Simulation summary

r2SCAN+rVV10 gives Al2BiSb (space group I-42d) (at 600 K) a cutoff frequency for 50% of the phonon heat transport of 35 cm⁻¹ and a cutoff frequency for 90% of the phonon heat transport of 82 cm⁻¹. r2SCAN+U predicts that PtCr2O6 (space group Pnnm) (at 600 K) has a cutoff frequency for 50% of the phonon heat transport of 76 cm⁻¹ and a cutoff frequency for 90% of the phonon heat transport of 206 cm⁻¹. r2SCAN+U predicts that Mg5CoO6 (space group C2/m) (at 300 K) has a cutoff frequency for 50% of the phonon heat transport of 107 cm⁻¹ and a cutoff frequency for 90% of the phonon heat transport of 353 cm⁻¹. r2SCAN+rVV10 predicts that CsMgBr3 (space group P6_3/mmc) (evaluated at temperature T = 300 K) has a cutoff frequency for 50% of the phonon heat transport of 58 cm⁻¹ and a cutoff frequency for 90% of the phonon heat transport of 226 cm⁻¹.